DFT (r2SCAN) predicts that a (110) surface slab of VRu (about 13 Å thick, with Co for the outermost Ru) (remark: doubtful) has a workfunction of 4.14 eV.